- gas-phase abstraction TaH3Cp2 + Cl → TaH2Cp2 + HCl: ωB97X-D3(BJ) r(Ta–H) of the reacting bond in the first reactant 1.77 Å, Mayer bond order of the reacting Ta-H bond in the first reactant 0.92, Ta partial charge in the first reactant (Hirshfeld scheme) 0.25 e